DFT results

| formula | space group | method | theoretical energy gap [eV] |
|---|---|---|---|
| Sr2OPo | P4/nmm | DD-RSH-CAM | 3.1 |